First-principles data

harmonic transition-state theory on r2SCAN+rVV10//rev-vdW-DF2 predicts that the reaction of adsorbed cyclo[CCCHCHCHCH] with adsorbed O to adsorbed cyclo[CCCCHCHCH] and OH on Mo(321) (remark: the same calculation in rev-vdW-DF2 missed its lab check on barriers; the barrier may be too low, as DFT didn't follow the whole path) has a common logarithm of the rate constant of the forward reaction in s⁻¹ per site, at 200 °C and unit coverages of -3.8, a common logarithm of the rate constant of the forward reaction in s⁻¹ per site, at 300 °C and unit coverages of -1.0, a common logarithm of the rate constant of the forward reaction in s⁻¹ per site, at 400 °C and unit coverages of 1.0 and a log10 of the reverse rate coefficient in s⁻¹ per surface site at 300 °C, for unit coverages of the reacting species of 4.5.
harmonic transition-state theory on RPBE//rev-vdW-DF2 gives HBr* + O* → OH* + Br* on the silicon-terminated (110) surface of Mo5Si3 a common logarithm of the rate constant of the forward reaction in s⁻¹ per site, at 200 °C and unit coverages of 11.2, a common logarithm of the rate constant of the forward reaction in s⁻¹ per site, at 300 °C and unit coverages of 11.4, a common logarithm of the rate constant of the forward reaction in s⁻¹ per site, at 400 °C and unit coverages of 11.5 and a log10 of the reverse rate coefficient in s⁻¹ per surface site at 300 °C, for unit coverages of the reacting species of 2.7.
harmonic transition-state theory on r2SCAN+rVV10//rev-vdW-DF2 predicts that the reaction Sc(cyclo[CCHCHCHCH])(Cp)* → Sc(Cp)* + cyclo[CCHCHCHCH]* on Al/Sc-terminated Al3Sc(111) (remark: the same calculation in rev-vdW-DF2 missed its lab check on barriers; DFT didn't follow the whole path) has a log10(k_1/s⁻¹), forward step, T = 200 °C of 0.7, a log10(k_1/s⁻¹), forward step, T = 300 °C of 2.8, a log10(k_1/s⁻¹), forward step, T = 400 °C of 4.3 and a log10 of the reverse rate coefficient in s⁻¹ per surface site at 300 °C, for unit coverages of the reacting species of 7.0.
harmonic transition-state theory on rev-vdW-DF2 gives the reaction TaCl2* + H* → TaCl* + HCl* on Si-terminated TaSi2(10-12) (remark: this method missed its lab check on barriers) a common logarithm of the rate constant of the forward reaction in s⁻¹ per site, at 200 °C and unit coverages of -2.4, a common logarithm of the rate constant of the forward reaction in s⁻¹ per site, at 300 °C and unit coverages of 0.4, a common logarithm of the rate constant of the forward reaction in s⁻¹ per site, at 400 °C and unit coverages of 2.4 and a log10 of the reverse rate coefficient in s⁻¹ per surface site at 300 °C, for unit coverages of the reacting species of 10.5.
harmonic transition-state theory on rev-vdW-DF2 predicts that the reaction Ti(N(CH3)2)2Cl2* + H* → Ti(N(CH3)2)2Cl* + HCl* on Al-terminated Al3Ti(110) (remark: this method missed its lab check on barriers) has a common logarithm of the rate constant of the forward reaction in s⁻¹ per site, at 200 °C and unit coverages of -6.1, a common logarithm of the rate constant of the forward reaction in s⁻¹ per site, at 300 °C and unit coverages of -2.7, a common logarithm of the rate constant of the forward reaction in s⁻¹ per site, at 400 °C and unit coverages of -0.3 and a log10 of the reverse rate coefficient in s⁻¹ per surface site at 300 °C, for unit coverages of the reacting species of 6.7.
harmonic transition-state theory on rev-vdW-DF2 predicts that the surface reaction RuF_ad → Ru_ad + F_ad on O/Ru(0001) (O precoverage 11.8 atoms nm⁻²) (simulation cell of 1.02 nm² in the surface plane) (remark: this method missed its lab check on clean surfaces' barriers) has a log10(k_1/s⁻¹), forward step, T = 200 °C of 1.2, a log10(k_1/s⁻¹), forward step, T = 300 °C of 3.3 and a log10(k_1/s⁻¹), forward step, T = 400 °C of 4.7.
harmonic transition-state theory on rev-vdW-DF2 predicts that the reaction CoCp2* → Co(Cp)* + (Cp)* on Co(0001) (remark: this method missed its lab check on barriers; it probably has a faster way to split; the saddle is mainly another motion than the bond's breaking) has a log10(k_1/s⁻¹), forward step, T = 200 °C of 3.2, a log10(k_1/s⁻¹), forward step, T = 300 °C of 4.7, a log10(k_1/s⁻¹), forward step, T = 400 °C of 5.8, a log10 of the reverse rate coefficient in s⁻¹ per surface site at 300 °C, for unit coverages of the reacting species of -9.5 and a log10 of the reactive uptake coefficient per gas-surface collision at T = 300 °C of -1.2.
harmonic transition-state theory on rev-vdW-DF2 predicts that the splitting of surface-bound SiI2OCH(CH2N(CH3)2)(CH3) into surface-bound SiIOCH(CH2N(CH3)2)(CH3) and one iodine adatom on the NiSi(111) face terminated by both nickel and silicon (remark: this method missed its lab check on barriers) has a log10(k_1/s⁻¹), forward step, T = 200 °C of 11.7, a log10(k_1/s⁻¹), forward step, T = 300 °C of 11.8, a log10(k_1/s⁻¹), forward step, T = 400 °C of 12.0 and a log10 of the reverse rate coefficient in s⁻¹ per surface site at 300 °C, for unit coverages of the reacting species of 8.5.
harmonic transition-state theory on optB88-vdW//rev-vdW-DF2 gives SiF3I* → SiF3* + I* on the Si-terminated C54-TiSi2(111) surface (remark: the same calculation in rev-vdW-DF2 missed its lab check on barriers) a log10(k_1/s⁻¹), forward step, T = 200 °C of 9.3, a log10(k_1/s⁻¹), forward step, T = 300 °C of 9.8, a log10(k_1/s⁻¹), forward step, T = 400 °C of 10.2, a log10 of the reverse rate coefficient in s⁻¹ per surface site at 300 °C, for unit coverages of the reacting species of 1.8 and a log10 of the reactive uptake coefficient per gas-surface collision at T = 300 °C of -3.1.
harmonic transition-state theory on RPBE//rev-vdW-DF2 gives the reaction CH3C(CH)CH* → CH3C(C)CH* + H* on Si-terminated Mo3Si(110) a log10(k_1/s⁻¹), forward step, T = 200 °C of 4.1, a log10(k_1/s⁻¹), forward step, T = 300 °C of 5.5, a log10(k_1/s⁻¹), forward step, T = 400 °C of 6.6 and a log10 of the reverse rate coefficient in s⁻¹ per surface site at 300 °C, for unit coverages of the reacting species of 9.8.
harmonic transition-state theory on rev-vdW-DF2 predicts that H atom transfer from adsorbed CH3CHCH to the Si-terminated (112) surface of tetragonal MoSi2, leaving CH3CCH* (remark: this method missed its lab check on barriers; the surface itself rearranges; the saddle is mainly another motion than the bond's breaking) has a log10(k_1/s⁻¹), forward step, T = 200 °C of -3.5, a log10(k_1/s⁻¹), forward step, T = 300 °C of -1.0, a log10(k_1/s⁻¹), forward step, T = 400 °C of 0.7 and a log10 of the reverse rate coefficient in s⁻¹ per surface site at 300 °C, for unit coverages of the reacting species of -0.5.
harmonic transition-state theory on rev-vdW-DF2 gives scission of SiHCl2* into SiCl2* and H* on the (011) face of PtSi terminated by Si (axes b < a < c) (remark: this method missed its lab check on barriers) a log10(k_1/s⁻¹), forward step, T = 200 °C of 7.8, a log10(k_1/s⁻¹), forward step, T = 300 °C of 8.7, a log10(k_1/s⁻¹), forward step, T = 400 °C of 9.3 and a log10 of the reverse rate coefficient in s⁻¹ per surface site at 300 °C, for unit coverages of the reacting species of 5.9.
harmonic transition-state theory on optB88-vdW//rev-vdW-DF2 predicts that the reaction HCOOH* → HCO* + OH* on Rh(111) (remark: the same calculation in rev-vdW-DF2 missed its lab check on barriers) has a log10(k_1/s⁻¹), forward step, T = 200 °C of 7.2, a log10(k_1/s⁻¹), forward step, T = 300 °C of 8.0, a log10(k_1/s⁻¹), forward step, T = 400 °C of 8.6, a log10 of the reverse rate coefficient in s⁻¹ per surface site at 300 °C, for unit coverages of the reacting species of 8.1 and a log10 of the reactive uptake coefficient per gas-surface collision at T = 300 °C of -1.9.
harmonic transition-state theory on r2SCAN+rVV10//rev-vdW-DF2 predicts that the reaction Cu(iPr-amd)* + O* → Cu(CH3CH(CH3)NC(CH3)NC(CH3)CH3)* + OH* on Cu(111) (iPr-amd: N,N'-diisopropylacetamidinate) (remark: the same calculation in rev-vdW-DF2 missed its lab check on barriers) has a common logarithm of the rate constant of the forward reaction in s⁻¹ per site, at 200 °C and unit coverages of 5.7, a common logarithm of the rate constant of the forward reaction in s⁻¹ per site, at 300 °C and unit coverages of 7.1, a common logarithm of the rate constant of the forward reaction in s⁻¹ per site, at 400 °C and unit coverages of 8.1 and a log10 of the reverse rate coefficient in s⁻¹ per surface site at 300 °C, for unit coverages of the reacting species of 0.3.
harmonic transition-state theory on optB88-vdW//rev-vdW-DF2 gives H loss from adsorbed Mo(NH2)F5 to give Mo(NH)F5* and H* on β-Mo2N(001) with Mo/N termination (remark: the same calculation in rev-vdW-DF2 missed its lab check on barriers) a log10(k_1/s⁻¹), forward step, T = 200 °C of 1.4, a log10(k_1/s⁻¹), forward step, T = 300 °C of 3.5, a log10(k_1/s⁻¹), forward step, T = 400 °C of 4.9 and a log10 of the reverse rate coefficient in s⁻¹ per surface site at 300 °C, for unit coverages of the reacting species of 1.7.
harmonic transition-state theory on rev-vdW-DF2 gives the surface reaction SiH2N(CH3)2(a) → N(CH3)2(a) + SiH2(a) on ZrSi2(021) terminated by Si (cell with c < a < b) (remark: this method missed its lab check on barriers) a log10(k_1/s⁻¹), forward step, T = 200 °C of 7.6, a log10(k_1/s⁻¹), forward step, T = 300 °C of 8.3, a log10(k_1/s⁻¹), forward step, T = 400 °C of 8.8 and a log10 of the reverse rate coefficient in s⁻¹ per surface site at 300 °C, for unit coverages of the reacting species of 3.9.
harmonic transition-state theory on optB88-vdW//rev-vdW-DF2 predicts that the reaction Ni(CH2CCH2)(Cp)* → Ni(Cp)* + CH2CCH2* on Ni-terminated δ-Ni2Si(100) (axes b < a < c) (remark: the same calculation in rev-vdW-DF2 missed its lab check on barriers) has a log10(k_1/s⁻¹), forward step, T = 200 °C of 8.9, a log10(k_1/s⁻¹), forward step, T = 300 °C of 9.6, a log10(k_1/s⁻¹), forward step, T = 400 °C of 10.1 and a log10 of the reverse rate coefficient in s⁻¹ per surface site at 300 °C, for unit coverages of the reacting species of 8.2.
harmonic transition-state theory on RPBE//rev-vdW-DF2 predicts that the elementary step CH3CH* → CH3C* + H* on the Si-terminated (210) surface of TiSi (cell with b < c < a) has a log10(k_1/s⁻¹), forward step, T = 200 °C of 4.1, a log10(k_1/s⁻¹), forward step, T = 300 °C of 5.7, a log10(k_1/s⁻¹), forward step, T = 400 °C of 6.8 and a log10 of the reverse rate coefficient in s⁻¹ per surface site at 300 °C, for unit coverages of the reacting species of 8.9.
harmonic transition-state theory on r2SCAN+rVV10//rev-vdW-DF2 gives the reaction CH3N(CH2)CCH2* → CH2CN(CH2)CH2* + H* on Si-terminated NiSi2(111) (remark: the same calculation in rev-vdW-DF2 missed its lab check on barriers; the barrier may be too low, as DFT didn't follow the whole path) a log10(k_1/s⁻¹), forward step, T = 200 °C of 4.2, a log10(k_1/s⁻¹), forward step, T = 300 °C of 5.6, a log10(k_1/s⁻¹), forward step, T = 400 °C of 6.6 and a log10 of the reverse rate coefficient in s⁻¹ per surface site at 300 °C, for unit coverages of the reacting species of 5.7.
harmonic transition-state theory on r2SCAN+rVV10//rev-vdW-DF2 predicts that scission of surface-bound CHOH into surface-bound CH and OH on W(110) (remark: the same calculation in rev-vdW-DF2 missed its lab check on barriers) has a log10(k_1/s⁻¹), forward step, T = 200 °C of 12.8, a log10(k_1/s⁻¹), forward step, T = 300 °C of 12.8, a log10(k_1/s⁻¹), forward step, T = 400 °C of 12.9 and a log10 of the reverse rate coefficient in s⁻¹ per surface site at 300 °C, for unit coverages of the reacting species of -9.2.
harmonic transition-state theory on rev-vdW-DF2 gives the decomposition of the NbBr adsorbate to Nb and Br adatoms on silicon-terminated NbSi2(10-12) (remark: this method missed its lab check on barriers) a log10(k_1/s⁻¹), forward step, T = 200 °C of 1.5, a log10(k_1/s⁻¹), forward step, T = 300 °C of 3.4 and a log10(k_1/s⁻¹), forward step, T = 400 °C of 4.7.
harmonic transition-state theory on rev-vdW-DF2 predicts that the reaction AlClI2* → AlI2* + Cl* on Al-terminated γ-TiAl(110) (remark: this method missed its lab check on barriers) has a log10(k_1/s⁻¹), forward step, T = 200 °C of 11.0, a log10(k_1/s⁻¹), forward step, T = 300 °C of 11.3, a log10(k_1/s⁻¹), forward step, T = 400 °C of 11.5, a log10 of the reverse rate coefficient in s⁻¹ per surface site at 300 °C, for unit coverages of the reacting species of 11.8 and a log10 of the reactive uptake coefficient per gas-surface collision at T = 300 °C of 0.0.
harmonic transition-state theory on RPBE//rev-vdW-DF2 predicts that the loss of one H atom from adsorbed CHCHCHCCHCHO to the Ir(111) surface, leaving CHCHCHCCHCO* and H* has a log10(k_1/s⁻¹), forward step, T = 200 °C of 12.3, a log10(k_1/s⁻¹), forward step, T = 300 °C of 12.4, a log10(k_1/s⁻¹), forward step, T = 400 °C of 12.5 and a log10 of the reverse rate coefficient in s⁻¹ per surface site at 300 °C, for unit coverages of the reacting species of 8.3.
harmonic transition-state theory on r2SCAN+rVV10//rev-vdW-DF2 predicts that the reaction Ni(CO)4* → Ni(CO)3* + CO* on Al/Ni-terminated NiAl(110) precovered with 3.2 CH3 per nm² (simulation cell of 0.94 nm² in the surface plane) (remark: the same calculation in rev-vdW-DF2 missed its lab check on clean surfaces' barriers; it may split as it lands; may be too fast, as any rise to the separated fragments isn't counted) has a log10(k_1/s⁻¹), forward step, T = 200 °C of 11.2, a log10(k_1/s⁻¹), forward step, T = 300 °C of 11.4 and a log10(k_1/s⁻¹), forward step, T = 400 °C of 11.6.